Computed values

According to HSE06, a P-on-S substitution in cubic zinc(II) sulfide (remark: not converged with the cell's size; the host's gap may be too narrow; not checked against measurements) has an E(+/0) - E_VBM of 0.46 eV and an E_CBM - E(+/0) of 2.92 eV.
According to r²SCAN, a Ru-on-Ti substitution in rutile titania in P4_2/mnm (total magnetic moment 1 μB for q = -1 and 0 μB for q = -2) (remark: depends on the cell's size; this method missed its lab check) has an E(-/2-) - E_VBM of 1.87 eV and an E_CBM - E(-/2-) of 0.35 eV.
At the r²SCAN level, a Mo-on-Al substitution in α-aluminium oxide (total magnetic moment 1 μB for q = -2 and 0 μB for q = -3) (remark: one charge would lose its carrier to a band; this method missed its lab check) shows an E(2-/3-) - E_VBM of 7.16 eV and an E_CBM - E(2-/3-) of -0.01 eV.
At the HSE06 level, an Ag-on-Ta substitution in ferroelectric lithium metatantalate (remark: less sure for a partly filled d or f shell; a charge may not be stable; the host's gap is unsure) shows an E(0/-) - E_VBM of 1.63 eV, an E_CBM - E(0/-) of 3.80 eV, an E(-/2-) - E_VBM of 1.79 eV and an E_CBM - E(-/2-) of 3.63 eV.
According to HSE06, Mn on Bi's site in Aurivillius-phase SrBi2Ta2O9 in Cmc21 (remark: less sure for a partly filled d or f shell; the host's gap is unsure; this method missed its lab check) has an E(0/-) - E_VBM of 2.45 eV and an E_CBM - E(0/-) of 1.31 eV.
According to HISS, the complex formed by an Al-on-Si substitution and a Sn-on-Si substitution in α-quartz silicon dioxide (total magnetic moment 1 μB for q = 0 and 0 μB for q = -1) (remark: the pair isn't bound at some charges; this method missed its lab check) has an E(0/-) - E_VBM of 2.13 eV and an E_CBM - E(0/-) of 6.84 eV.
According to r²SCAN, a Pd-on-Cd substitution in zinc-blende cadmium(II) telluride in F-43m (total magnetic moment 2 μB for q = 0 and 1 μB for q = -1) (remark: this method missed its lab check) has an E(0/-) - E_VBM of 0.66 eV and an E_CBM - E(0/-) of 0.51 eV.
According to r2SCAN+rVV10 with HSE06 band edges, a Nb-on-Pb substitution in rock-salt lead(II) selenide (remark: spin-orbit coupling matters here, and is left out; less sure for a partly filled d or f shell; this method missed its lab check) has an E(3+/2+) - E_VBM of 0.50 eV and an E_CBM - E(3+/2+) of 0.22 eV.
According to r²SCAN, an Au-on-Zr substitution in m-zirconium oxide (total magnetic moment 1 μB for q = -4 and 0 μB for q = -5) (remark: it has rearranged away from the named sites; one charge is never the lowest (negative U); an unsure charge correction; this method missed its lab check) has an E(4-/5-) - E_VBM of 3.19 eV and an E_CBM - E(4-/5-) of 0.96 eV.
At the r2SCAN+rVV10 with HSE06 band edges level, a La-on-Hf substitution in 1T-hafnium disulphide (remark: not converged with the cell's size; a charge may not be stable; less sure for a partly filled d or f shell; this method missed its lab check) shows an E(3+/-) - E_VBM of 0.18 eV.
According to DD-r2SCAN, a Pd-on-In substitution in bixbyite indium sesquioxide in Ia-3 (In site with O coordination number 6 and average bond distance 2.18 Å, supercell moment 0 μB for charge +1, 1 μB for charge 0) has an E(+/0) - E_VBM of 2.57 eV and an E_CBM - E(+/0) of 0.95 eV.
According to r2SCAN with HSE06 band edges, a C-on-Mg substitution in tetragonal magnesium difluoride (remark: the host's gap may be too narrow) has an E(2+/+) - E_VBM of 3.86 eV, an E_CBM - E(2+/+) of 5.61 eV, an E(+/0) - E_VBM of 4.50 eV, an E_CBM - E(+/0) of 4.96 eV, an E(0/-) - E_VBM of 5.83 eV and an E_CBM - E(0/-) of 3.63 eV.
At the G0W0@r2SCAN + r2SCAN+rVV10 relaxation energies level, a Cl-on-As substitution in Al4Sb3As in P-43m (ordered phase of the alloy) (remark: spin-orbit coupling matters here, and is left out; not converged with the cell's size; not checked against measurements) shows an E(2+/0) - E_VBM of 0.89 eV.
At the r²SCAN level, a vacancy of Ga next to interstitial H in β-Ga2O3 in C2/m (on the Ga site with 4 O neighbours at a mean 1.84 Å, net spin 2 μB at charge 0 and 1 μB at charge -1, in a metastable form at charge 0) (remark: one charge is never the lowest (negative U); the spin is unsure; this method missed its lab check) shows an E(0/-) - E_VBM of 0.35 eV and an E_CBM - E(0/-) of 2.67 eV.
According to rev-vdW-DF2, free-standing GaS monolayer with an In adatom (remark: such values missed their lab check) has an E(+/0) - E_VBM of 1.92 eV, an E_CBM - E(+/0) of 0.51 eV, a (+1/0) charge transition level relative to the vacuum level of -4.53 eV, an E(0/-) - E_VBM of 2.22 eV, an E_CBM - E(0/-) of 0.20 eV and a (0/-1) charge transition level relative to the vacuum level of -4.22 eV.
According to r²SCAN, the complex formed by a Ta-on-Hf substitution and a vacant Hf site in HfZrO4 (hafnium zirconate) in Pc (alloy with ordered site occupancies, energetically preferred defect structure taken separately for each charge) (remark: not checked against measurements) has an E(-/3-) - E_VBM of 0.94 eV, a ∂(ε(-1/-3) − E_VBM)/∂P of 14 meV/GPa and a pressure dependence of the (-1/-3) level depth below E_C, d(E_C − E_T)/dP of -1 meV/GPa.